Calculated properties

Fe6CoIr in Cmmm, No. 65 | DFT-r2SCAN | permittivity at 633 nm (ε1): -1.1 | permittivity at 633 nm (ε2): 20